Computed values

monoclinic HfO2, Sn(Hf)-W(Hf), charge 0, spin 1, about C1 symmetry, nucleus: Hf with 7 O at 2.05 to 2.24 Å, 3.56 Å from the atom with the most spin, mean of 2 alike / r2SCAN on HSE06 geometries / ∫(ρ↑ − ρ↓) dV over the atom's Voronoi cell: 0.004 electrons